r2SCAN meta-GGA gives monoclinic EuAg$_{3}$P$_{2}$S$_{8}$ (space group No. 15) an Ag 4d contribution to N(E$_{F}$) in states per eV per Ag atom of 0.29, a Eu 5d contribution to N(E$_{F}$) in states per eV per Eu atom of 0.076, a Eu 4f contribution to N(E$_{F}$) in states per eV per Eu atom of 3.23, a P 3p contribution to N(E$_{F}$) in states per eV per P atom of 0.016 and a S 3p contribution to N(E$_{F}$) in states per eV per S atom of 0.40.
HSE06 hybrid DFT predicts that Ca2LaPaO6 (space group R3) has a calculated minimum vertical gap between the valence and conduction bands of 5.46 eV, a calculated band-gap energy (incl. SOC) of 5.16 eV and a calculated min. direct gap (incl. SOC) of 5.18 eV.
r2SCAN meta-GGA gives orthorhombic NaTeF$_{5}$ (space group No. 62) a ∂E$_{g}$/∂p of -38.8 meV/GPa, a calculated ∂E$_{g}$/∂(ln V) of 0.89 eV, a calculated volume deformation potential of the minimum direct band gap of 0.89 eV and an incompressibility K of 23.0 GPa.
r2SCAN meta-GGA predicts that tetragonal BaPdCuSn$_{2}$ (space group No. 129) has an energy width ΔE of the hyperbolic window of 0.00 eV and an avg. Im ε$_{inter}$ for λ from 800 to 2500 nm of 30.
r2SCAN+rVV10 gives GdAgSe2 (space group I41md) an avg. Bader charge (Ag) of 0.39 e, an avg. Bader charge (Gd) of 1.87 e and an avg. Bader charge (Se) of -1.13 e.
r2SCAN meta-GGA gives PuCoC2 (space group Amm2) a number of electrons in occupied 2p states per C atom of 3.1 and a centroid of the occupied C 2p PDOS (E$_{F}$ = 0) of -5.02 eV.
r2SCAN shifted to the HSE06 gap gives KAc2AlO5 (space group I4/mcm) a n$_{⊥c}$ (λ = 589 nm) of 1.92 and a refractive index at 589 nm for light polarized along c of 1.86.
r2SCAN+rVV10 gives trigonal Bi$_{3}$Te$_{2}$Se (space group No. 164) a reflectivity at 450 nm of 68 %, a reflectivity at 550 nm of 63 %, a reflectivity at 633 nm of 57 % and a reflectivity at 650 nm of 56 %.
r2SCAN meta-GGA gives tetragonal Ca$_{5}$Au$_{2}$N$_{4}$ (space group No. 130) a shear elastic modulus of 34.7 GPa, a Young's modulus of elasticity of 89.8 GPa, a Poisson ratio of 0.29, a ρ$_{calc}$ of 5.23 g/cc, an incompressibility K of 70.9 GPa and a universal anisotropy factor A$_{U}$ of 0.52.
r2SCAN+rVV10 shifted to the HSE06 gap predicts that monoclinic CeSeCl (space group No. 14) has a refractive index n (λ → ∞) of 2.09, a high-frequency dielectric constant of 4.35, an index of refraction at 589 nm of 2.15, a Δn(λ → ∞) of 0.123, a birefringence (λ = 589 nm) of 0.146 and a ν$_{d}$ of 21.
r2SCAN meta-GGA predicts that monoclinic Mg$_{2}$Pd$_{2}$Pt$_{3}$ (space group No. 12) has an electronic density of states N(E$_{F}$) with SO coupling of 0.59 per eV per atom.
r2SCAN + spin-orbit coupling predicts that rhombohedral ThMo$_{6}$S$_{8}$ (space group No. 148) has a spin splitting of the valence band of 0.00 meV, a linear spin-splitting coefficient for holes of 0.00 eV Å, a spin splitting Δ$_{CB}$ of 0.00 meV and a spin-splitting parameter α of the conduction band of 0.00 eV Å.
r2SCAN meta-GGA predicts that orthorhombic CmWN$_{3}$ (space group No. 40) has a largest magnetic moment from the spin density integrated over an atomic sphere of 6.34 μB and an energy of the most stable non-altermagnetic spin configuration with respect to the most stable altermagnetic one of -3.8 meV per magnetic atom.
r2SCAN+U+rVV10 gives tetragonal Cs$_{2}$PbCrCl$_{6}$ (space group No. 87) a valence-band hole effective mass within the ab plane of 4.3 mₑ and a m*$_{h}$,∥c of 2.1 mₑ.
HSE06 hybrid DFT predicts that cubic NbNi$_{3}$Se$_{4}$ (space group No. 215) has a size of the largest magnetic moment inside any nickel atomic sphere of 0.95 μB.
r2SCAN shifted to the HSE06 gap gives monoclinic Na₃ThF₇ (space group Cm) a lowest photon energy with direct absorption coefficient α$_{dir}$ ≥ 1 μm⁻¹ of 8.40 eV, a calculated absorption edge offset above E$_{g}$ of 0.35 eV, a lowest photon energy with direct absorption coefficient α$_{dir}$ ≥ 10 μm⁻¹ of 9.34 eV, a direct absorption coefficient at 589 nm of 0.00 per μm and an ideal solar cell efficiency for a 0.5 μm thick absorber with direct absorption only of 0.0 %.